Calculations on Rb2LiWBr6 [P-6m2] with DFT-r2SCAN yield an E_form of -1.36 eV/atom.

Calculations on Rb2Pb3O7 [C2/m] with r²SCAN+rVV10 yield an E_form of -1.25 eV/atom.